Simulation summary

At the HSE06-D3//r²SCAN+rVV10 level, Cl$_{2}$ adsorbed on 4H-SiC(0001) with monolayer OH termination of the top Si atoms (undissociated, 1.02 molecules/nm²) (remark: not checked against measurements; an idealized termination) shows an E$_{ad}$ (negative values indicate attraction to the surface) of -0.24 eV.